Calculated properties

gas-phase ion-pair formation e⁻ + Pt(CO)2(PMe3) → Pt(CO)2⁻ + PMe3⁺ + e⁻ by r2SCAN-D4//ωB97X-D3(BJ) (remark: not checked against measurements) -> 0 K thermochemical threshold energy 7.91 eV
gas-phase dissociative ionization e⁻ + Pt(CO)3(NMe3) → Pt(CO)2(NMe3) + CO⁺ + 2 e⁻ by r2SCAN-D4//ωB97X-D3(BJ) (remark: not checked against measurements) -> 0 K thermochemical threshold energy 14.80 eV
gas-phase dissociative ionization e⁻ + Cu(nacnac)(C2H4) → Cu(C2H4)⁺ + nacnac + 2 e⁻, nacnac: N,N'-dimethyl-2,4-pentanediiminato by ωB97M-V//ωB97X-D3(BJ) (remark: not checked against measurements) -> 0 K thermochemical threshold energy 10.38 eV
gas-phase dissociative ionization e⁻ + CrCp(CO)2(NO) → CrCp(CO)(NO)⁺ + CO + 2 e⁻ by r2SCAN-D4//ωB97X-D3(BJ) (remark: not checked against measurements; the double hybrid and the other functionals disagree; a ground state's spin is unsure) -> 0 K thermochemical threshold energy 9.27 eV
gas-phase dissociative ionization e⁻ + NbPhF4 → NbF4⁺ + Ph + 2 e⁻ by PBE0-D3(BJ)//ωB97X-D3(BJ) (remark: not checked against measurements) -> 0 K thermochemical threshold energy 10.93 eV
the gas-phase ion-pair formation e⁻ + Mo(C2Me2)(CO)5 → Mo(C2Me2)(CO)4⁻ + CO⁺ + e⁻, C2Me2: 2-butyne by B2GP-PLYP-D3(BJ)//ωB97X-D3(BJ) (remark: not checked against measurements) -> 0 K thermochemical threshold energy 14.28 eV
gas-phase dissociative ionization e⁻ + NbF4(OiPr) → NbF4⁺ + OiPr + 2 e⁻ by PBE0-D3(BJ)//ωB97X-D3(BJ) (remark: not checked against measurements) -> 0 K thermochemical threshold energy 12.08 eV
reaction Fe(CO)4(N2)(g) + e⁻ → Fe(CO)4⁺(g) + N2(g) + 2e⁻ by r2SCAN-D4//ωB97X-D3(BJ) (remark: the double hybrid and the other functionals disagree; a ground state's spin is unsure) -> 0 K thermochemical threshold energy 8.46 eV